Calculated properties

At the hybrid DFT (HSE06) level, Ba1 Bi1 F1 Se2 (P4/nmm, no. 129) (+1.5% strain applied along the [110] axis) (remark: doubtful: two programs disagree under PBEsol) shows an orientationally averaged effective hole mass (harmonic average) of 0.259 m₀.
According to mBJ, Ge1 O6 Ta1 Y1 (P312, no. 149) (-2% biaxial strain parallel to (0001)) (remark: doubtful) has an orientationally averaged effective hole mass (harmonic average) of 2.754 m₀.